Q: What does LAK with a full core hole on r²SCAN geometries give for an O atom (neighbours Ga at 1.87 Å (which has 4 O), In at 2.13 Å (6 O), In at 2.16 Å (5 O)) in amorphous In-Ga-Zn oxide (In:Ga:Zn = 4:2:3) (defect-free, quenched sample 6, 1 eV broadening, energy scale calibrated to ZnO's measured peak) (remark: such values missed their lab check; a learned potential made the glass)?
A: The peak energy of the O K-edge absorption (5th of 5 peaks) is 545.5 eV.

Task: estimate the r²SCAN with a full core hole result for an O atom (neighbours In at 2.09 Å (which has 5 O), In at 2.09 Å (5 O), Zn at 2.17 Å (5 O), In at 2.39 Å (7 O)) in a-InGaZnO (In:Ga:Zn = 3:2:1) (undefected host, quenched structure no. 6, broadening width 1 eV, energies corrected to reproduce the experimental peak in ZnO) (remark: such values missed their lab check; a learned potential made the glass).
Answer: peak energy of the O K-edge absorption (5th of 5 peaks) 546.0 eV